amorphous SiO2 with 4.1 OH per nm², loss peak (mostly the bend of CH bonded to two C and Ru) in the infrared difference spectrum (after less before, reacting groups only, field normal to the surface, 20 cm-1 line width) of the step O-H* + O-Ru(C5H5)* → (O)2Ru* + CpH (earlier: RuCp2 binds at O-H and loses Cp as CpH), 1.5 nm² cell; r2SCAN+rVV10 (remark: not checked against measurements; one small patch, and a learned potential made the glass; the product may have lower forms); per-cell reduction in infrared intensity I$_{IR}$, from peak height as a single-line equivalent 1.1 km/mol